When Cd3Zn2Te5 (R3m) is calculated with PET-MAD-S 1.6+D3(BJ) (machine-learned potential), the B0 is 43 GPa. When WFe2Ni (P4/mmm) (at 2.5 GPa) is calculated with SCAN, the N(E) within ~0.2 eV of EF is 0.473 states/eV per atom, the Fermi velocity averaged over the Fermi surface is 3.920 10⁵ m/s, the electron spin polarization in an energy window around EF is -53.50 % and the largest local magnetic moment (spin contribution) is 1.642 Bohr magnetons. When HfIrPtNi (Pmmm) is calculated with r2SCAN+rVV10, the E_form is -0.85 eV per atom. We ran rVV10 on NbSn3S8 (P-3m1) and found that its frequency of the lowest Γ-point optical mode (negative values denote imaginary frequencies) is -88.80 cm^-1. We ran BEEF-vdW on K2NiF4-type Ca2SiO4 ((100) in-plane biaxial strain of +2%) and found that its frequency of the lowest Γ-point optical mode (negative values denote imaginary frequencies) is 174.6 cm^-1. When Mg2InSbN4 (Pmn21) is calculated with PBEsol, the CBM effective mass is 0.14 m_0. We ran HSEsol on Fe2Co3Si (P-3m1) (remark: without LO-TO splitting) and found that its highest optical phonon frequency at Γ is 330 cm^-1. When MgTi2Rh (P4mm) (at 6 GPa) is calculated with LDA (VWN), the N(E) within ~0.2 eV of EF is 0.467 states/eV per atom and the Fermi velocity averaged over the Fermi surface is 3.566 10⁵ m/s. We ran MACE-MPA-0 (machine-learned potential) on ZrPt6Si4 (P-6m2) and found that its cell volume per atom is 15.5 Å3/atom. When W4Nb2C3Si3 (P3m1) is calculated with r2SCAN+SOC, the cell volume per atom is 12.9 Å3/atom. When Ag2Sb (C2/c) is calculated with PBEsol (remark: without LO-TO splitting), the highest optical phonon frequency at Γ is 138 cm^-1. We ran SevenNet-0 (machine-learned potential) on AgAsO3 (C2/m) and found that its E_form is -0.90 eV per atom.